Simulation summary

Formula  Space group  Method  Rigidity modulus [GPa]  Young's modulus E [GPa]
monoclinic Nb6C5  C2/m  r²SCAN  169  412
Sr2PbSnTe4  R-3m  r2SCAN+rVV10  24  59
YZr12C8O8  R-3m  r²SCAN  97  236
Sr3Fe2O6  R-3c  r2SCAN+U  64  164